Simulation summary

formula  system  functional  remark  energy barrier measured from the isolated adsorbed reactants [eV]
step in which adsorbed CHCHCCHCHC and adsorbed O react to give adsorbed CCHCHCCHC and adsorbed OH on Ru(10-11)  -  r2SCAN+rVV10//rev-vdW-DF2  the same calculation in rev-vdW-DF2 missed its lab check  1.61
reaction of adsorbed N,N'-dimethylacetamidinate with adsorbed HCOOH to give adsorbed N,N'-dimethylacetamidine and adsorbed HCOO on Rh(111)  HMe-amd: N,N'-dimethylacetamidine, Me-amd: N,N'-dimethylacetamidinate  optB88-vdW//rev-vdW-DF2  the same calculation in rev-vdW-DF2 missed its lab check  0.25
step in which adsorbed CH2CH(O)CHCH and adsorbed O react to give adsorbed CH2CH(O)CHC and adsorbed OH on Ir(111)  -  RPBE//rev-vdW-DF2  -  1.20
the reaction AlBr* + H* → Al* + HBr* on Mo(321)  -  r2SCAN+rVV10//rev-vdW-DF2  the same calculation in rev-vdW-DF2 missed its lab check; only an estimate, as no saddle converged  2.54